crystal	symmetry	case	theory	remark	magnetic moment per atom [μB per atom]
Mn₃Rh₂Pt	P-3m1, trigonal	(10-10) surface, 11.1 Å thick layer	HSE06	-	2.44
Ti2PtAl3	P63/mmc	(10-10) surface, 13.4 Å film	HSE06	-	0.44
Fe₅WSi₄	P4/mmm, tetragonal	(110) surface, 3.8 Å thick layer	PBEsol	doubtful	0.43
Mn₃Co₂	-	(001)-oriented film, t_film ≈ 9 Å, surface ∥ parent {11-21}_hex, Ir replacing the outermost Co	BEEF-vdW	doubtful	0.81
MnFeAl	P4/nmm, tetragonal	-	PBEsol+SOC	-	0.62
FeRh₅Ga₄	P4/mmm, tetragonal	(110) surface, 6.3 Å thick layer	HSEsol	-	0.45
Co4Pd3Pt	Cm	-	PBEsol	-	1.10
Fe₅Co₄Ge	C2/m, monoclinic	(100) surface, 23.0 Å thick layer	r2SCAN	-	2.08
NiPd₂Fe	P4/mmm, tetragonal	-	PBEsol	-	1.14
CuNiO₂	C2/m, monoclinic	-	r2SCAN	-	0.25
Fe₂Co₂Al	R-3m, rhombohedral	-	PBEsol+SOC	-	1.48
TiAgIn	C2/m	(100) surface, 7.1 Å film	HSE12	-	0.31